InBAsBi (space group R3m, no. 160) by PBE+D3(BJ) -> volume per atom 22 Å³/atom
In₃GaTe₄ (space group P3m1, no. 156) by PET-OMAD-S+D3(BJ) (machine-learned potential) -> volume per atom 31 Å³/atom
GaAl₅P₅As (space group Cm, no. 8) by GFN1-xTB (tight binding) -> volume per atom 22 Å³/atom
W₄S₃Se₅ (space group P3m1, no. 156) by rev-vdW-DF2 -> volume per atom 20 Å³/atom